Simulation summary

Within DFT-LDA, rock-salt zinc monosulfide (Fm-3m) is found to have a highest zone-centre vibration of the computed cell of 282.8 cm⁻¹.